r2SCAN+rVV10 gives a neutral vacancy on the gallium sublattice in triclinic Mg$_{5}$Ga$_{4}$Al$_{4}$ (P$\bar{1}$, #2) (supercell size: 26 atoms, reference: pure elements) a formation energy of 1.0 eV.

vdW-DF-cx predicts that orthorhombic Ta$_{3}$Mo$_{2}$Rh (Cmmm, #65) (remark: doubtful: it includes the strain energy of another functional's geometry) has an E$_{form}$ of -0.3 eV atom⁻¹.

TASK gives neutral nickel on the magnesium site (site 1 of 3) in rhombohedral Mg$_{5}$Ni$_{3}$O$_{8}$ (R$\bar{3}$m, #166) (32-site supercell) a total magnetic moment per cell of 14 μB and a maximum spin magnetic moment on a single atom of 1.659 μB.

hybrid DFT (HSE06) predicts that a neutral Zn vacancy in Zr4ZnO2 (P21/m) (28-atom cell) has an electronic DOS in a window of about ±0.4 eV centered on the Fermi energy of 0.395 states/eV per atom.

hybrid DFT (HSE06) predicts that a film, in (100) orientation, of AgIn (around 13 Å in thickness, indices relative to the ordered structure's axes, outermost In exchanged for Al) has a theoretical electronic band gap of 0.0 eV.

SevenNet-l3i5 (machine-learned potential) predicts that a neutral vacancy on the chlorine sublattice (next to 3 Mn) in monoclinic MgMn$_{2}$Cl$_{6}$ (C2/m, #12) (supercell size: 36 atoms, reference: pure elements) (remark: not the ground state; doubtful: it includes the strain energy of another functional's geometry) has a formation energy of 2.4 eV.

DFT (r2SCAN) predicts that a cadmium atom occupying a palladium lattice site (site 3 of 4) in keithconnite (Pd$_{20}$Te$_{7}$) (on 1 of 20 sublattice sites) (remark: doubtful: the result may have an error that comes from the set-up or the analysis) has an average nearest-neighbor distance at the 10-coordinate dopant site of 2.923 angstrom.

hybrid DFT (HSE06) predicts that monoclinic Ba$_{2}$V$_{2}$O$_{7}$ (110) (C2/m, #12) (6.2 Å thin film) has an ionization potential (IP) of 6.5 eV.

hybrid DFT (HSE06) predicts that rhombohedral Ag$_{2}$Cu$_{2}$In (R$\bar{3}$m, #166) has an electronic DOS in a window of about ±0.2 eV centered on the Fermi energy of 0.269 states/eV per atom.

DFT (r2SCAN) predicts that Na substituting for In in InVO4 (Cmcm) (1 in 6) has a total magnetic moment per cell of 2 μB and a maximum spin magnetic moment on a single atom of 0.454 μB.

DFT (PBEsol) gives monoclinic Pt$_{4}$Ag$_{2}$Se$_{5}$S (Cm, #8) a shear sound speed (polycrystalline) of 1.507 km s⁻¹ and a Θ$_{D}$ (elastic) of 187.0 K.

DFT (r2SCAN) predicts that the (110) surface of Ga2SnTe (I-42d) (10.9 Å film) has a CBM depth below vacuum of 3.9 eV.